Q: What does r2SCAN+rVV10 shifted to the HSE06 gap give for CsTlPaBr6 in P-31c?
A: The n(E ⊥ c) at 589 nm is 1.81 and the refractive index along the c axis at 589 nm is 1.77.